Computed values

- Zr2TiPd2Ni2As4 (space group #1), neutral As on the Ni site (As_Ni) (site 1 of 2), supercell size: 33 atoms: DFT-r2SCAN mean outward shift of the defect site's first shell of neighbours 0.154 Å, largest shift of a host atom 0.586 Å